## MoI3 [Pmmn], Se_{I} (site 2 of 4), substitution level 1/24
N12 results
remark: doubtful: it includes the strain energy of another functional's geometry
substitutional energy: 0.1 eV

## MgAg2In [Fm-3m], Pt substituting for Ag, 1 in 16
PET-OMat-S (machine-learned potential) results
substitutional energy: -1.2 eV

## Ti2Ir6B [P4/mmm], Ru_{Ir} (13-fold site), substitution level 1/24
r²SCAN results
substitutional energy: 0.2 eV

## GaPSe3Te [P1], Al_{Ga}, substitution level 1/6
PET-OMAD-S (machine-learned potential) results
substitutional energy: -0.5 eV

## AgCu3Zn4 [P4/mmm], Cd_{Cu} (site 3 of 3), substitution level 1/12
r²SCAN results
substitutional energy: 0.8 eV

## Ga6AlSb7 [Cm], Ge_{Ga} (site 2 of 6), substitution level 1/18
r2SCAN+rVV10 results
remark: doubtful
substitutional energy: 1.2 eV

## ZrTi2Nb2N5 [I4mm], C_{N} (next to 5 Ti and 1 Zr), substitution level 1/25
PBEsol results
substitutional energy: 1.6 eV

## In2Ga2NSb3 [C2], S_{N}, substitution level 1/4
HSE06 results
remark: doubtful: it includes the strain energy of another functional's geometry
substitutional energy: -1.4 eV